With DFT-r2SCAN, we obtain for substitutional arsenic on the germanium site (AsGe) in Co4Ga3Ge (R3, no. 146) (substitution level 1/4) a length of lattice vector a of 6.549 angstrom, a lattice constant c of 7.870 angstrom, a mean distance between the dopant and its 13 nearest neighbours of 2.648 angstrom and a relative change in mean atomic volume of 0.023 %.